With a mean-field microkinetic model on RPBE//rev-vdW-DF2 (worse than guessing on published processes), we obtain for CoSi₂-on-CoSi₂(111) thermal ALD (Si-terminated starting surface, CoCl₂ pulse then Si₂H₆ pulse) (doses: 10 Pa for 2 s then 100 Pa for 10 s, with 5 s purges) (remark: this model missed its lab check; growth from the precursor alone may be false; some by-products' volatility is assumed; saturation is unsure, as dense layers rebuild the surface; self-limited growth, off the film's composition) a net GPC (Co, 100 °C) of 2.1 atoms/nm², a net GPC (Si, 100 °C) of 2.1 atoms/nm², a net GPC (Co, 200 °C) of 15 atoms/nm² and a net GPC (Si, 200 °C) of 20 atoms/nm².